Within r2SCAN meta-GGA, GeS (P213) is found to have an enthalpy of formation of -0.22 eV atom⁻¹. In experiments on GeS (orthorhombic, Pnma), the formation enthalpy is -69 kJ/mol.
tetragonal BaCd18Zn17Se36 (P-4m2) was studied in HSEsol, where its theoretical energy band gap equals 1.76 eV.
Ge_As in anorpiment (As2S3) was studied in r2SCAN+rVV10, against HSE06's band edges, where its min(ET − EV, EC − ET) for the deepest defect level equals 0.95 eV and its acceptor transition level of the dopant relative to the valence-band maximum equals 0.95 eV.
Within r2SCAN meta-GGA, cubic LiMg3Cu4Sb4 (P-43m) is found to have an enthalpy of formation of -0.37 eV atom⁻¹.